Simulation summary

We ran ωB97X-D3(BJ) on gaseous IrMeF⁻ (singlet, rearranged, anion of: fluoro(methyl)iridium) (remark: a ground state's spin is unsure) and found that its r(Ir-C) is 1.825 Å and its r(Ir-F) is 2.024 Å.
We ran optB88-vdW//rev-vdW-DF2 on the reaction CH2C(CH)CH2* + O* → CH2C(C)CH2* + OH* on Mo(111) (remark: not checked against measurements) and found that its reaction energy for separately adsorbed reactants and products is 0.17 eV.
We ran r2SCAN-D4//ωB97X-D3(BJ) on the gas-phase dissociation Cu(NH2)(acac) → Cu(NH2) + acac (acac: acetylacetonato) (remark: not checked against measurements) and found that its bond dissociation energy (BDE) at 0 K is 3.64 eV.
When an In atom (bonded to 5 O at 2.06 to 2.24 Å) in low-density a-InGaZnO4 (ρ = 5.53 g/cm³) (defect-free, quenched sample 6) is calculated with r2SCAN with semicore states (remark: such values missed their lab check, which had only other elements; a learned potential made the glass), the ¹¹⁵In quadrupole coupling C_Q (eQV_zz/h) is 199 MHz.
When the reaction HfI4 → HfI3* + I* at a full inhibitor layer of trimethoxy(propyl)silane (bound by Si(nPr)(OMe)3 → SiC5H13O2* + CH2O* + ½ H2; 2.0 per nm²) on clean tungsten (110) surface (1.48 nm² cell) is calculated with optB88-vdW//r2SCAN+rVV10 (remark: not checked against measurements; the inhibitors move aside, over an unknown barrier), the E(adsorbed products) − E(separated reactants) is -1.16 eV.
When (1-ethyl-1,4-cyclohexadiene)(ethylbenzene)ruthenium adsorbed on a full inhibitor layer of bis(dimethylamino)dimethylsilane (bound by SiMe2(NMe2)2 + H* → SiC4H12N* + C2H7N; 2.1 per nm²) on amorphous SiO2 with 4.1×10¹⁴ OH/cm² (1.45 nm² cell) is calculated with transition-state theory on HSE06-D3(BJ)//r2SCAN+rVV10 (remark: not checked against measurements; one patch of a glass that a learned potential made; the slab has a lower form; with estimated vibrations), the k_B T² d ln k_des/dT for molecular desorption at 250 °C is 0.82 eV, the log10(k_des/s⁻¹) for molecular desorption at 150 °C is 9.3, the log10(k_des/s⁻¹) for molecular desorption at 250 °C is 11.2 and the log10(k_des/s⁻¹) for molecular desorption at 350 °C is 12.5.
When an In atom (bonded to 5 O; 3.66 Å from the defect) at an O vacancy holding one H (charge +1; as H on metal; the missing O was bonded to 1 In and 2 Ga; nearest metals Ga at 2.1 Å, In at 2.3 Å, Ga at 2.7 Å, Ga at 3.3 Å and In at 3.5 Å) in amorphous In-Ga-O with In:Ga = 3:1 is calculated with LAK on r2SCAN geometries (remark: such values missed their lab check, which had only other elements; a learned potential made the glass), the ¹¹⁵In quadrupole coupling C_Q (eQV_zz/h) is 314 MHz.
When LuNi4B in P6/mmm is calculated with r2SCAN meta-GGA (remark: not checked against measurements), the B-p fraction of the projected DOS at the Fermi energy is 10 %.
When gaseous In(OiPr)⁺ (doublet, cation of: isopropoxoindium) is calculated with ωB97X-D3(BJ), the charge on the In atom from Hirshfeld population analysis (HPA) is 0.73 e, the q_Hirshfeld(OiPr) is 0.27 e, the Hirshfeld spin population on the In atom is 0.01 and the net spin on the OCH(CH₃)₂ ligand by Hirshfeld partitioning is 0.99.
When the reaction Cu* + 2 HCl(g) + 2 PMe3(g) → CuCl2(PMe3)2(g) + H2(g) at the added Cu atom (originally bonded to 3 Cu) on adatom on Cu(111) (1.37 nm² cell) is calculated with RPBE//r2SCAN+rVV10 (remark: not checked against measurements), the overall reaction energy per removed atom is -1.62 eV.
We ran DFT (PBEsol) on wurtzite Ga0.75Sc0.25N with O on 12.5% of the anion sites and compensating vacancies on 4.17% of the cation sites (stress-free, one quasi-random Ga34Sc12N42O6 cell) (remark: not checked against measurements) and found that its ε_⊥^S (static, E ⊥ c) is 10.49 and its static dielectric constant parallel to c at constant strain, ε_∥^S is 12.94.
We ran ωB97X-D3(BJ) on the pre-reaction complex for the gas-phase abstraction reaction RhCl(PF3)2 + H → Rh(PF3)2 + HCl (doublet) and found that its length of the Rh–Cl bond that is cleaved in the reaction is 2.28 Å, its Rh–Cl Mayer BO (bond cleaved in the reaction) is 0.91, its r(H–Cl) for the bond made in the reaction is 3.80 Å and its MBO(H–Cl) for the bond formed during the reaction is 0.06.
We ran PBEsol on HSE06 geometries on a nearest-neighbor Va_In–H_i pair in bixbyite In2O3 (charge -1, spin 1/2, on the In site with 6 O at a mean 2.19 Å, about C1 symmetry, nucleus: In with 6 O at 2.13 to 2.25 Å, 2.25 Å from the atom with the most spin) (remark: this charge is never the stable one) and found that its C_Q(¹¹⁵In) is 132 MHz and its net spin within the atom's Voronoi cell is -0.005 electrons.
We ran HSE06 on r2SCAN+rVV10 geometries on barium-doped ZrO2 in the polar Pca2_1 phase, Ba on 3.12% of cation sites with compensating V_O on 1.56% of O sites ((001) film at +3% biaxial strain, one quasi-random Zr31BaO63 cell, lowest unconstrained path found for polarization reversal in 32 formula units) and found that its calculated bandgap (at the transition state) is 5.0 eV.
When wurtzite-structure GaN containing 6.25 at.% magnesium and 2.08 at.% tungsten relative to total cations (stress-free, one quasi-random Ga44Mg3WN48 cell) is calculated with r2SCAN+rVV10 (remark: not checked against measurements), the piezoelectrically stiffened longitudinal sound velocity along the c axis is 7.84 km s⁻¹.
When the reaction Al* + 3 HCOOH(g) → Al vacancy holding 3 H + Al(HCOO)3(g) at a top Al atom (originally bonded to 3 O) on bare alpha-Al2O3(0001) (1.37 nm² cell) is calculated with RPBE//r2SCAN+rVV10 (remark: r2SCAN+rVV10 missed its lab check on which materials etch), the overall reaction energy per removed atom is -1.48 eV.
We ran r2SCAN on r2SCAN+rVV10 geometries on the reaction B-O + HF → B-F + H-O of one molecule with one B-O bond in borosilicate glass (BSG) with 4 B atoms per 15 Si atoms (Si30B8O72 cell) (at one 1.38 Å bond picked for a low product, with the attacked B bonded to 3 O, and the leaving O to 2 B at an angle of 130° to the bond) (remark: not checked against measurements; the glass is a bond-switching model) and found that its energy of the molecular precursor state relative to the gas-phase molecule plus the empty glass is -0.31 eV.
When S replacing Si at the coincidence heterointerface of the tetragonal polymorph of MoSi2, (110) face, and the N-terminated (0001) face of WC-prototype TaN (most stable site, one solute atom per 0.71 nm², matched at 4:9 surface cells, rotated by 0.1°, TaN strained by 2.8% and 2.5%) is calculated with r2SCAN meta-GGA (remark: an idealized interface, with no sites tried inside the TaN), the shortest S-Mo distance from the solute is 2.52 Å, the shortest S-Si distance from the solute is 2.59 Å, the q_Bader of the S solute is -0.84 e and the Voronoi atomic volume of segregated S is 17.0 Å3.
We ran HSE06-D3(BJ)//r2SCAN+rVV10 on the reaction SiH3CH3(g) → SiH2CH3* + H* (dissociative adsorption; SiH2CH3 goes to the Sn atom and H to the Si atom) at the two atoms of one dimer (bare Si and bare Sn) on clean Si(001)-2×1 (2.36 nm² cell) (remark: r2SCAN+rVV10 missed its lab check on barriers; the saddle covers only part of the step) and found that its activation energy from the adsorbed state is 0.28 eV and its transition-state energy relative to the separated reactants is -0.45 eV.
We ran ωB97M-V/SMD//B3LYP-D4 with no outer waters on the aqueous [Ni(SO4)(OH)(H2O)4]⁻ ion (octahedral, triplet, ligand bound by 1 sulfuryl O; ligand, in any protonation state: sulfate) and found that its highest occupied molecular orbital (HOMO) energy is -9.353 eV, its E_LUMO (possibly a diffuse state) is 0.677 eV, its ΔG_solv (implicit solvent) is -388.7 kJ/mol and its dipole moment μ about the centre of mass is 13.50 D.
We ran DLPNO-CCSD(T)/CBS//B3LYP-D4 plus ωB97M-V/SMD solvation on the aqueous reaction with reactants HF and SiF3(SnH3) and products SiF4 and SnH4 (undissociated molecules at 1 mol/L in pure water, no explicit solvent) (remark: checked against only a few measurements; the continuum hydrates HF too weakly) and found that its Δ_rG(25 °C) is -111.3 kJ/mol.
We ran r2SCAN meta-GGA on a Zn atom (neighbours O at 1.88, 1.92 and 1.92 Å; nearest metal Zn at 3.05 Å; 2.42 Å from the defect) at an O vacancy (charge +1; the missing O was bonded to 1 In and 3 Zn; nearest metals In at 2.2 Å, Zn at 2.4 Å, Zn at 2.5 Å, Zn at 2.6 Å and Zn at 3.3 Å) in amorphous In-Zn-O with In:Zn = 1:2 (remark: not checked against measurements; a learned potential made the glass; the structure isn't a minimum in HSE06; it may ionize in a larger cell; the isotropic part lacks core polarization; this form is never the stable one in HSE06) and found that its contact hyperfine coupling to the Zn-67 nucleus is 13.1 MHz, its ⁶⁷Zn hyperfine coupling A_xx (smallest-magnitude principal value) is 10.0 MHz, its principal ⁶⁷Zn HFCC (middle in magnitude) is 11.0 MHz and its ⁶⁷Zn hyperfine coupling A_zz (largest-magnitude principal value) is 18.4 MHz.
We ran r2SCAN+rVV10 on a free-standing (11-20) film of 10 cation layers cut from wurtzite (P63mc) AlN (bare) (remark: not checked against measurements; the k-mesh can miss a band edge) and found that its ionization energy averaged over both surfaces is 6.11 eV, its electron affinity referenced to the mean vacuum level of the two surfaces is 2.39 eV and its calculated bandgap (counting any surface states) is 3.7 eV.
We ran DD-r2SCAN on the Ni_Si defect in sinoite (Si2N2O) (in its lowest form at each charge) (remark: the supercell may bias an open shell's anisotropy; not checked against measurements) and found that its ∂E^f/∂ε_biax, (001) plane, tensile ε > 0, q = -1, E_F = VBM is -159 meV/% and its strain derivative of the defect formation energy under uniaxial tension along [100], charge state -1, Fermi level at the VBM is -90 meV/%.
We ran LAK + defect scattering theory on the Mo_Co defect in CoSi in P2_13, #198 (remark: not checked against measurements; only the initial slope, as a whole at.% may add far less) and found that its residual resistivity per atomic percent in the dilute limit is 760 μΩ cm per at.%.
When an adlayer of CN on Si-terminated HfSi(210) (axes b < c < a) (1.07 nm² cell) is calculated with optB88-vdW//rev-vdW-DF2 (remark: not checked against measurements; at best metastable in rev-vdW-DF2), the ΔE_f per adsorbate at θ = 7.5 nm⁻² (ref. CH4(g), NH3(g), H2(g)) is 2.27 eV.
When the Ir_C defect in 4H-SiC in P6_3mc, #186 (on the 2a site with 4 Si neighbours at a mean 1.89 Å, with the pure elements as reservoirs) is calculated with HSE06 hybrid DFT (remark: a hybrid suits this metal reservoir poorly; not checked against measurements), the defect formation energy E^f for a mid-gap Fermi level is 3.79 eV, the energetically most favorable charge state, Fermi level halfway between VBM and CBM is 1 e, the formation energy E_f of the defect with charge +1 for a Fermi level at the top of the valence band is 2.23 eV, the formation energy E_f of the defect with charge 0 for a Fermi level at the top of the valence band is 4.75 eV and the formation energy E_f of the defect with charge -1 for a Fermi level at the top of the valence band is 7.29 eV.
When the aqueous equilibrium [Sn(HO2)(OH)3(H2O)2] ⇌ [Sn(HO2)(OH)4(H2O)]⁻ + H⁺ (ligand, in any protonation state: peroxide) is calculated with r2SCAN-D4/SMD//B3LYP-D4 with 12 explicit outer waters (remark: the same calculation in ωB97M-V/SMD missed its lab check; the method's mean absolute error on like measurements is 2.6 log units), the −log K_a at 25 °C is 2.6.
We ran PW6B95-D3(BJ)//ωB97X-D3(BJ) on a ligand-exchange intermediate for MoO2I2(g) + BH3(g) → MoH(O)2I(g) + BH2I(g) (singlet, whose only reacting bonds are the old Mo-I and the new Mo-H, off the path) (remark: not checked against measurements) and found that its ΔH(298 K) relative to separated reactants is -112.0 kJ/mol.
When HfIrGe in Pnma, #62 (r2SCAN structure, axes b < a < c) is calculated with PBEsol + Boltzmann transport with a constant mean free path (remark: the same calculation in r2SCAN missed its lab check; the mean Hall coefficient's sign depends on the scattering that is assumed), the ordinary Hall effect (OHE) coefficient in a weak a-axis magnetic field at 295 K (negative for electrons) is -1.42 ×10⁻¹⁰ m³/C, the ordinary low-field Hall coefficient R_H for B ∥ b at 295 K (negative for electrons) is 0.930 ×10⁻¹⁰ m³/C, the ordinary Hall coefficient R_0 in the low-field limit (T = 295 K, H ∥ c, negative for electrons) is 0.233 ×10⁻¹⁰ m³/C and the directional mean of the ordinary Hall coefficient for ω_cτ ≪ 1 at 295 K (R_H < 0 for electrons) is -0.086 ×10⁻¹⁰ m³/C.
When the Ge_Ga defect in α-Ga2O3 in R-3c, #167 (charge +1, no free-carrier scattering, 1e20 defects/cm³, averaged over directions) is calculated with r2SCAN + T-matrix and Boltzmann transport (remark: this method missed its lab check on dopants that give free carriers; the defect's scattering is probably a little low), the lattice thermal conductivity κ_L at 300 K including only the force-constant perturbation of the defect is 16.1 W/(m·K).
We ran r2SCAN-D4/SMD//B3LYP-D4 on the aqueous cleavage of the Si-N bond of Si(NHSiH3)2(NH2)-NHSiH3 (a cluster model of silicon nitride) by HF2⁻ (3 further explicit waters, etchant at 1 mol/L, associative path) (remark: this method missed its lab check; in ωB97M-V/SMD it lies below a neighboring minimum, so is no barrier from that side) and found that its G(TS3, H transfer) − G(isolated reactants) at 25 °C is 25.0 kJ/mol.